First-principles data

hexagonal perovskite NaBa3Ru2O9, antimony substituting for ruthenium, 1 out of 4 by HSE06 (remark: not the ground state; doubtful: it includes the strain energy of another functional's geometry) → ΔE_sub -1.37 eV
Ge2 Ni2 Pd1 Ti1 (space group P4mm, #99), gallium substituting for germanium (next to 4 Ni, 4 Pd and 1 Ti), 1 out of 8 by PET-OMat-S (machine-learned potential) → ΔE_sub 0.06 eV
Tl2Pt2O7 pyrochlore, lead substituting for thallium, 1 out of 8 by PBEsol → ΔE_sub -0.25 eV
Ag1 Mg3 Pt12 (space group P4/mmm, #123), lithium substituting for magnesium (site 1 of 2), 1 out of 6 by PBEsol → ΔE_sub 0.85 eV
Sb3AsS6, Se substituting for S (site 4 of 6) in a sheet, 1 in 18 by HSE06 (remark: doubtful: it relaxed to a cell whose proportions differ from the given one's by over 8%) → ΔE_sub 0.07 eV
Ag2 Cd1 Ge1 S4 (space group Pmn21, #31), bromine substituting for sulfur (site 2 of 3), 1 out of 16 by r2SCAN+D3(BJ)-ATM (remark: doubtful: it includes the strain energy of another functional's geometry) → ΔE_sub 0.84 eV
Al3 As2 In2 Sb3 (space group Cm, #8), selenium substituting for arsenic (next to 1 Al and 3 In), 1 out of 6 by PET-OMat-S+D3(BJ) (machine-learned potential) → ΔE_sub -0.37 eV
La1 Sc3 Zn4 (space group P4/mmm, #123), tantalum substituting for scandium (site 2 of 3), 1 out of 12 by r2SCAN+D3(BJ) → ΔE_sub 2.01 eV
Pt2CuAl (space group P4/mmm), Ga substituting for Cu, 1 in 8 by HSE06 → ΔE_sub -0.76 eV
Al6 Co5 Rh1 (space group P4/mmm, #123), zinc substituting for aluminum (site 1 of 3), 1 out of 24 by r2SCAN → ΔE_sub 1.11 eV
Ba3 Li1 O9 Ta2 (space group P-3m1, #164), niobium substituting for tantalum, 1 out of 6 by r2SCAN+SOC (remark: doubtful: it includes the strain energy of another functional's geometry) → ΔE_sub 0.66 eV
monoclinic AlNbO4 (space group C2/m, #12), zirconium substituting for aluminum, 1 out of 6 by PBEsol (remark: doubtful) → ΔE_sub 0.37 eV
C6 Ti5 Zr1 (space group P4/mmm, #123), boron substituting for carbon (site 3 of 4), 1 out of 24 by PBEsol → ΔE_sub 1.43 eV
Au2 Ba1 Ga1 Mg1 (space group I-4m2, #119), indium substituting for gold, 1 out of 10 by r2SCAN → ΔE_sub 0.64 eV
C2 Hf1 N3 Ti4 (space group R3m, #160), zirconium substituting for titanium (site 3 of 4), 1 out of 16 by r2SCAN → ΔE_sub 0.31 eV
Al2 As1 Ga4 Sb5 (space group P1, #1), tin substituting for gallium (next to 4 Sb), 1 out of 12 by r2SCAN (remark: doubtful) → ΔE_sub 1.21 eV
As1 Ta1 (space group I41md, #109), zirconium substituting for tantalum, 1 out of 18 by PBEsol (remark: doubtful) → ΔE_sub -0.99 eV
hexagonal-diamond Ge (space group P63/mmc, #194), substitutional lead impurity, 1 out of 48 by PBEsol → ΔE_sub 0.89 eV
Ag2GaGeTe4 (space group I-4), Al substituting for Ga, 1 in 4 by MACE-MPA-0 (machine-learned potential) → ΔE_sub -0.29 eV
In3 Pd12 Sn1 (space group P4/mmm, #123), mercury substituting for indium (site 1 of 2), 1 out of 6 by r2SCAN → ΔE_sub 1.34 eV
Al3 Rh2 Ru1 (space group P4/mmm, #123), lead substituting for aluminum (8-fold site), 1 out of 12 by HSE06 → ΔE_sub 3.52 eV
Au1 La1 Sb1 (space group P63/mmc, #194), lead substituting for antimony, 1 out of 12 by PET-OMat-S (machine-learned potential) → ΔE_sub 0.84 eV
RbScSe2O6 (space group P63mc), Cl substituting for O (4-fold site), 1 in 24 by SevenNet-l3i5+D3(BJ) (machine-learned potential) → ΔE_sub 1.37 eV
Ta3B2 (space group P4/mbm), O substituting for B, 1 in 12 by r2SCAN → ΔE_sub 0.02 eV